r2SCAN meta-GGA predicts that Cd substituting for Cu in MgCu2GeTe4 (I-42m) (1 in 8) has a lattice parameter a of 6.218 Å, a lattice constant c of 12.12 Å, an avg. dopant–NN distance (4 neighbors) of 2.810 Å and a ΔV/V (per-atom volumes) of 2.926 %.

r2SCAN meta-GGA predicts that monoclinic InGa6P4Sb3 (Cm) has an average distance d_avg from P to the 4 nearest atoms of 2.430 Å.

DFT (PBEsol) gives the (11-20) surface of Fe3Ga2 (R-3m) (6.1 Å film) a mean distance to the closest neighbouring atom of 2.415 Å, a slab thickness d between the centres of the outermost atoms of 4.302 Å and a shortest interatomic distance d_min of 2.388 Å.

r2SCAN meta-GGA predicts that a Se substitutional on Cl (3-fold site) in orthorhombic K4W2OCl10 (Fmmm) (1 in every 20 substituted) has a lattice parameter a of 10.26 Å, a b of 9.808 Å, a lattice constant c of 17.78 Å, an avg. dopant–NN distance of 2.286 Å and a ΔV/V (per-atom volumes) of 1.130 %.